Simulation summary

Sc2TaCo5B2 [P4/mbm] by revTPSS → net spin moment 0.00 Bohr magnetons per atom
La₇YSc₈O₂₄ [Cm] by HSE06 hybrid DFT → net spin moment 0.00 Bohr magnetons per atom
Bi₄As₂Te₃ [P3̄m1] by rev-vdW-DF2 → net spin moment 0.00 Bohr magnetons per atom
Zn7Ni8SnO16 [R-3m] by r2SCAN+U → net spin moment 0.00 Bohr magnetons per atom
corundum-type Ti₂O₃ [R3̄c] by r2SCAN meta-GGA → net spin moment 0.00 Bohr magnetons per atom
Cu2In2TeS3 [C2] by r2SCAN meta-GGA → net spin moment 0.00 Bohr magnetons per atom
Lu₃Pt₄ [R3̄] by r2SCAN meta-GGA → net spin moment 0.00 Bohr magnetons per atom
Li₁₅AgTa₁₆O₄₈ [P1̄] by r2SCANh → net spin moment 0.00 Bohr magnetons per atom
Ca₁₂V₇WO₃₂ [P1] by PBE0 → net spin moment 0.02 Bohr magnetons per atom
La₃BiO₆ [Ia3̄] by r2SCAN meta-GGA → net spin moment 0.00 Bohr magnetons per atom
ZrFe₆Ge₆ [P6/mmm] by r2SCAN meta-GGA → net spin moment 0.00 Bohr magnetons per atom
La₃Sb₅O₁₂ [I4̄3m] by HSE06 hybrid DFT → net spin moment 0.00 Bohr magnetons per atom
Ga₂Sn₂O₇ [C2/c] by HSE06 hybrid DFT → net spin moment 0.00 Bohr magnetons per atom
CdGa₄Sb₄Se [R3m] by r2SCAN meta-GGA → net spin moment 0.00 Bohr magnetons per atom
Ca₇Ge₃O₂ [Cmmm] by r2SCAN meta-GGA → net spin moment 0.00 Bohr magnetons per atom
wurtzite CoO [P63mc] by r2SCAN+U → net spin moment 0.00 Bohr magnetons per atom